Simulation summary

HSE06 gives the point defect B_i in 4H-silicon carbide (μ_tot(q = +1) = 0 μB, μ_tot(q = 0) = 1 μB, q = +1 in a metastable atomic configuration) (remark: one charge is never the lowest (negative U); such values missed their lab check) a Franck–Condon relaxation energy in charge state +1 after a vertical transition from charge state 0 of 0.56 eV, a Huang–Rhys factor in charge state +1, starting from the geometry of charge state 0 of 10, an effective phonon energy ħΩ in charge state +1, along the +1/0 configuration coordinate of 50 meV, a Franck–Condon relaxation energy in charge state 0 after a vertical transition from charge state +1 of 0.44 eV, a Huang–Rhys factor in charge state 0, starting from the geometry of charge state +1 of 8.0 and an effective phonon energy ħΩ in charge state 0, along the +1/0 configuration coordinate of 49 meV.

PBEsol (partly with r²SCAN force constants) + T-matrix and Boltzmann transport gives the point defect B_i in C (carbon) [Fd-3m, no. 227] (charge state q = 0, spin S = 1/2, defect density 1×10²⁰ cm⁻³) (remark: the same calculation in r2SCAN missed its lab check; leaves out scattering by the defect's spin or reorientation; from a small supercell, whose images affect the defect strongly) a mean phonon scattering rate at 4 THz due solely to defect-induced IFC changes of 0.84 ns⁻¹, a mean phonon scattering rate at 6 THz due solely to defect-induced IFC changes of 7.1 ns⁻¹, a mean phonon scattering rate at 8 THz due solely to defect-induced IFC changes of 94 ns⁻¹, a mean phonon scattering rate at 12 THz due solely to defect-induced IFC changes of 110 ns⁻¹, a mean phonon scattering rate at 16 THz due solely to defect-induced IFC changes of 150 ns⁻¹ and a mean phonon scattering rate at 24 THz due solely to defect-induced IFC changes of 120 ns⁻¹.